Calculations on substitutional Y (Cu site) at the 1/2⟨110⟩ dislocation of edge character in Cu (space group #225) (b = 1/2⟨110⟩, line direction ⟨112⟩, slip plane (111), defect spacing of 8.7 Å along the line) with r2SCAN on PBEsol geometries (remark: this method missed its lab check) yield an E_b to the dislocation, positive if attractive of 0.91 eV.
Calculations on the fluorine-on-oxygen substitutional defect in amorphous indium-gallium-zinc oxide (In:Ga:Zn molar ratio of 1:3:2) (E_F − E_CBM = 0, vs. ½F2 and ½O2) with HISS (remark: a learned potential made the glass; not checked against measurements) yield a formation energy standard deviation among defect sites, charge +1 of 0.48 eV.
Calculations on polar o-HfO2 co-doped on the cation sublattice with Lu (3.12%) and Ta (3.12%) (σ = 0, single SQS configuration, Hf30LuTaO64) with PBEsol yield an average low-frequency dielectric constant at constant strain of 22.5, a κ along the long axis a (static, fixed strain) of 20.2, a strain-clamped static dielectric constant ε_bb of 25.0 and a static dielectric constant parallel to the polarization axis c at constant strain of 22.4.
With r2SCAN, we obtain for a Pt interstitial defect (Pt(i)) in hexagonal GaN (most stable configuration of each charge state) (remark: not checked against measurements) a transition level ε(+/0) measured from the VBM of 0.74 eV, a ∂(ε(+1/0) − E_VBM)/∂P of -3 meV/GPa and a ∂(E_CBM − ε(+1/0))/∂P of 38 meV/GPa.
With PBEsol, we obtain for the Σ11 (332)[1-10] symmetric tilt grain boundary in rock-salt TiC (remark: not checked against measurements) a grain-boundary energy, γ_GB of 2.306 J/m2.
Calculations on InP (space group F-43m) doped with 6.1×10²⁰ cm⁻³ Si occupying 3.12% of the In sublattice (neutral dopant in a periodic supercell, lattice parameters fixed at undoped r2SCAN+rVV10 values, -43m site symmetry) with r2SCAN (remark: not checked against measurements) yield an interatomic distance from Si averaged over its first nearest neighbors (1NN) of 2.310 Å, a displacement of the Si atom from its ideal lattice site of 0.00 Å and a mean radius R_1 of the replaced atom's first coordination shell in the dopant-free host of 2.549 Å.
Calculations on a parallel bilayer of GaSe-type AlTe on InSe sliding from AbbA BccB to AbbA CaaC stacking (stacking sequence read from the bottom up, capital letters denote anions, lattice-matched by strain) with optB86b-vdW (remark: not checked against measurements; sensitive to the choice of valence shells) yield an interlayer binding energy (in AbbA BccB stacking) of 18.84 meV/Å², a sliding barrier (out of AbbA BccB stacking) of 19.84 meV per unit cell, a sliding barrier per area (out of AbbA BccB stacking) of 1.395 meV/Å², a sliding barrier (out of AbbA CaaC stacking) of 18.71 meV per unit cell and a peak interlayer shear stress (out of AbbA BccB stacking) of 295 MPa.
With r2SCAN, we obtain for Zr on Al's site in ScAl7N8 (space group Cm) (an ordered alloy, on the 2a site with 4 N neighbours at a mean 1.91 Å) (remark: this charge state isn't settled) a minimum Zr–N interatomic distance in charge state -1 of 2.06 Å and an off-center displacement of Zr (charge state -1) of 0.19 Å.
With harmonic transition-state theory on r2SCAN+rVV10//rev-vdW-DF2, we obtain for the reaction MoO(OH)* → MoO2* + H* on Si-terminated Mo3Si(110) (remark: the same calculation in rev-vdW-DF2 missed its lab check on barriers) a log10(k_1/s⁻¹), forward step, T = 200 °C of 3.9, a log10(k_1/s⁻¹), forward step, T = 300 °C of 5.5, a log10(k_1/s⁻¹), forward step, T = 400 °C of 6.6 and a base-10 logarithm of the per-site reverse rate constant in s⁻¹ at 300 °C and unit coverages of 2.3.
Calculations on the gas-phase DEA reaction B(O)H + e⁻ → BO + H⁻ with ωB97M-V//ωB97X-D3(BJ) (remark: not checked against measurements) yield an E_th (thermochemical, 0 K) of 4.09 eV.
Calculations on HfO2 (space group #14) (baddeleyite-type, a < b < c setting, β = 100°, fully relaxed uniaxial tension in the [010] direction) with PBEsol yield a true tensile stress at 11.2% strain of 27.7 GPa and a true tensile stress at 11.9% strain of 27.0 GPa.
Calculations on a Cl atom (in CH3Cl2HfO; bonded to Hf; Cl-Hf 2.34 Å) of the adsorbed product of the step O-HfCl3* + MeOH → O-HfCl2(OMe)* + HCl (earlier: HfCl4 binds at O-H and loses Cl as HCl) on α-cristobalite SiO2(101) with 4.9 Q³ silanols/nm² (adsorbed at an areal density of 0.61/nm²) with r2SCAN ΔSCF on r2SCAN+rVV10 geometries (remark: not checked against measurements; the product may have lower forms) yield an E_B(Cl 2p3/2) − E_B(Cl 2p3/2, Cl bonded to Hf in HfCl4 gas) of -1.71 eV, a Cl 2p3/2 initial-state shift vs. Hf-bound Cl in HfCl4(g) of -1.17 eV and a screening term in ΔE_B(Cl 2p3/2) relative to Hf-bound Cl in HfCl4(g) of -0.54 eV.
Calculations on the electron-induced dipolar dissociation of gaseous MnOBr into O⁻ and MnBr⁺ with CCSD(T)//ωB97X-D3(BJ) (remark: not checked against measurements) yield an E_th (thermochemical, 0 K) of 10.35 eV.
With ωB97M-V//ωB97X-D3(BJ), we obtain for the gas-phase dissociation Se(OMe)2⁻ → Se(OMe) + OCH3⁻ (remark: not checked against measurements) a dissociation energy D_0 of 1.65 eV.
With RPBE//r2SCAN+rVV10, we obtain for the removal of one surface atom as SiBr4(g) on Br-covered Si(100) at 8.5 Br atoms/nm², starting from the clean p(2×2) buckled-dimer surface (1.18 nm² surface cell) (remark: not checked against measurements; a rebuilt layer, which a real surface needn't reach; an upper bound) a lowest-energy removal cost among the sites examined, any ligands taken off the surface of 0.07 eV.
Calculations on gaseous Rh(MeCp)(chd) (chd: 1,3-cyclohexadiene) with PBE0-D3(BJ) yield a dipole moment μ of 0.49 D, a HOMO eigenvalue of -5.53 eV, a calculated HOMO–LUMO gap of 5.29 eV, a zero-point vibrational energy (ZPVE) of 622.9 kJ/mol, a standard molar entropy S°_m(298 K) of 451 J/(mol K) and a harmonic frequency of the strongest IR band of 3024 cm⁻¹.